## baddeleyite-type hafnia, La-Zr pair (LaHf–ZrHf), charge 0, spin 1/2, about C1 symmetry, nucleus: Hf with 7 O at 2.00 to 2.29 Å, 2.1 Å from the atom with the most spin
r2SCAN on HSE06 geometries results
Voronoi spin population of the atom: -0.012 electrons

## 4H-silicon carbide, Be-Cl pair (BeSi–ClC), 4H polytype, charge 0, spin 1/2, on the hexagonal site of C and the quasi-cubic site of Si, about C1 symmetry, nucleus: Si with 3 C at 1.83 Å, 1 Cl at 2.50 Å and 3 Si at 2.63 to 2.65 Å, with the most spin
PBEsol on HSE06 geometries results
Voronoi spin population of the atom: 0.258 electrons

## hexagonal lanthana in P-3m1, trigonal, Hf-Hf pair (HfLa–HfLa), charge +1, spin 1/2, about C1 symmetry, nucleus: La with 7 O at 2.38 to 3.04 Å, 3.48 Å from the atom with the most spin, mean of 2 alike
r2SCAN on HSE06 geometries results
remark: this charge is never the stable one
Voronoi spin population of the atom: 0.108 electrons

## Ge (germanium), N-Si pair (NGe–SiGe), at the measured lattice, charge 0, spin 1/2, about Cs symmetry, nucleus: Ge with 4 Ge at 2.45 Å, 6.17 Å from the atom with the most spin, mean of 2 alike
PBEsol on HSE06 geometries results
Voronoi spin population of the atom: 0.017 electrons